Simulation summary

Formula, Space group, Case, Theory, Result
Cr4GeSe8, "F-43m, #216", -, DFT (r2SCAN), lattice constant a 10.49 Å
MgHg3Se4, "P-43m, #215", "I substituting for Se, 1/16 substitution", DFT (r2SCAN), lattice constant a 6.188 Å; average nearest-neighbor distance at the 4-coordinate dopant site 3.100 Å; change in average atomic volume 3.005 %